Simulation summary

| formula | space group | case | theory | lowest optical phonon at Γ (negative if imaginary) by PBEsol [cm⁻¹] | highest phonon at Γ without the LO shift by PBEsol [cm⁻¹] | lowest phonon among the waves that double the cell (negative if imaginary) by PBEsol [cm⁻¹] | most imaginary phonon (negative, or 0 if there is none) by PBEsol [cm⁻¹] | top of the phonon spectrum by PBEsol [cm⁻¹] | mean phonon frequency by PBEsol [cm⁻¹] |
|---|---|---|---|---|---|---|---|---|---|
| rhombohedral CuYSe₂ | No. 160 | element: Cu | PBEsol, harmonic | 63 | 238 | 25 | 0 | 268 | 136 |
| tetragonal AuZr₂H₂ | No. 139 | element: Au | PBEsol, harmonic | 110 | 1159 | 24 | 0 | 1172 | 518 |